Task: estimate the DFT-PBEsol result for the point defect v_Pd× in Ca₆Pd₂Ge (calcium palladium germanide) (P31m) (27-atom cell).
Answer: density of electronic states g(E) within roughly 0.4 eV on either side of the Fermi level 0.639 states/eV per atom